DFT results

## Ca3AsSb in Pmm2, +2% (001) biaxial strain
GW (G0W0 from PBE) results
theoretical smallest direct gap: 1.631 eV